Q: What does r2SCAN+rVV10 give for Ba6PI3Br2 (space group #12)?
A: The mean Bader charge (Ba) is 1.18 e, the mean Bader charge (P) is -2.12 e, the mean Bader charge (I) is -0.98 e and the mean Bader charge (Br) is -1.02 e.

Task: estimate the r²SCAN result for MnNb4S8 (space group #194).
Answer: mean Bader charge (Mn) 1.28 e, mean Bader charge (Nb) 1.62 e and mean Bader charge (S) -0.97 e

Task: estimate the r²SCAN result for MgHf2Rh2 (space group #127).
Answer: mean Bader charge (Mg) 1.45 e, mean Bader charge (Hf) 1.50 e and mean Bader charge (Rh) -2.22 e

Q: What does r2SCAN+rVV10 give for C9H5CrFO3 (space group #14)?
A: The mean Bader charge (Cr) is 1.18 e, the mean Bader charge (H) is 0.13 e, the mean Bader charge (C) is 0.29 e, the mean Bader charge (O) is -1.23 e and the mean Bader charge (F) is -0.68 e.

Q: What does r2SCAN+rVV10 give for La6Ru2PdBr3 (space group #12)?
A: The mean Bader charge (La) is 1.33 e, the mean Bader charge (Ru) is -1.88 e, the mean Bader charge (Pd) is -1.66 e and the mean Bader charge (Br) is -0.85 e.

Q: What does r²SCAN give for Ca3AlP3 (space group P21/c)?
A: The mean Bader charge (Ca) is 1.45 e, the mean Bader charge (Al) is 2.12 e and the mean Bader charge (P) is -2.15 e.

Q: What does r²SCAN give for rock-salt germanium selenide (space group #225)?
A: The mean Bader charge (Ge) is 0.72 e and the mean Bader charge (Se) is -0.72 e.

Task: estimate the r2SCAN+rVV10 result for AuSn5Te4 (space group #139).
Answer: mean Bader charge (Au) -0.76 e, mean Bader charge (Sn) 0.67 e and mean Bader charge (Te) -0.64 e

Q: What does r2SCAN+U give for Sr2TaMoO6 (space group #14)?
A: The mean Bader charge (Sr) is 1.63 e, the mean Bader charge (Ta) is 2.97 e, the mean Bader charge (Mo) is 1.99 e and the mean Bader charge (O) is -1.37 e.

Task: estimate the r²SCAN result for Ca2YPd3 (space group #65).
Answer: mean Bader charge (Ca) 1.33 e, mean Bader charge (Y) 1.66 e and mean Bader charge (Pd) -1.44 e

Q: What does r²SCAN give for Li4TaO5 (space group I4/m)?
A: The mean Bader charge (Li) is 0.90 e, the mean Bader charge (Ta) is 2.98 e and the mean Bader charge (O) is -1.32 e.

Q: What does r²SCAN give for Sc2MoRh5B2 (space group #127)?
A: The mean Bader charge (Sc) is 1.65 e, the mean Bader charge (Mo) is 0.66 e, the mean Bader charge (Rh) is -0.75 e and the mean Bader charge (B) is -0.11 e.

Task: estimate the r²SCAN result for Sc4PtSnO (space group #63).
Answer: mean Bader charge (Sc) 1.56 e, mean Bader charge (Pt) -2.68 e, mean Bader charge (Sn) -2.06 e and mean Bader charge (O) -1.51 e

Q: What does r2SCAN+U give for Sr2MnAlO6 (space group #225)?
A: The mean Bader charge (Sr) is 1.62 e, the mean Bader charge (Mn) is 2.03 e, the mean Bader charge (Al) is 2.60 e and the mean Bader charge (O) is -1.31 e.

Q: What does r²SCAN give for La5YAg6 (space group #65)?
A: The mean Bader charge (La) is 1.31 e, the mean Bader charge (Y) is 1.60 e and the mean Bader charge (Ag) is -1.36 e.

Q: What does r2SCAN+rVV10 give for SrAl2Te4 (space group #66)?
A: The mean Bader charge (Sr) is 1.53 e, the mean Bader charge (Al) is 2.00 e and the mean Bader charge (Te) is -1.38 e.

Q: What does r²SCAN give for SnW2O8 (space group #13)?
A: The mean Bader charge (Sn) is 2.68 e, the mean Bader charge (W) is 3.09 e and the mean Bader charge (O) is -1.11 e.

Task: estimate the r²SCAN result for LaCoAl (space group #57).
Answer: mean Bader charge (La) 1.10 e, mean Bader charge (Co) -1.83 e and mean Bader charge (Al) 0.73 e

Task: estimate the r²SCAN result for Ti4FeIr5 (space group #123).
Answer: mean Bader charge (Ti) 1.57 e, mean Bader charge (Fe) 0.61 e and mean Bader charge (Ir) -1.38 e

Q: What does r²SCAN give for Zr3TaCo8 (space group R3m)?
A: The mean Bader charge (Zr) is 1.43 e, the mean Bader charge (Ta) is 0.81 e and the mean Bader charge (Co) is -0.64 e.

Task: estimate the r²SCAN result for NiIr3 (space group #166).
Answer: mean Bader charge (Ni) 0.29 e and mean Bader charge (Ir) -0.10 e

Q: What does r2SCAN+U+rVV10 give for Cs2NaWCl6 (space group Fm-3m)?
A: The mean Bader charge (Cs) is 0.88 e, the mean Bader charge (Na) is 0.89 e, the mean Bader charge (W) is 1.82 e and the mean Bader charge (Cl) is -0.74 e.

Task: estimate the r²SCAN result for Cs5IrO6 (space group #12).
Answer: mean Bader charge (Cs) 0.83 e, mean Bader charge (Ir) 2.37 e and mean Bader charge (O) -1.09 e

Q: What does r²SCAN give for Y2Ru3Si (space group R-3m)?
A: The mean Bader charge (Y) is 1.56 e, the mean Bader charge (Ru) is -0.97 e and the mean Bader charge (Si) is -0.20 e.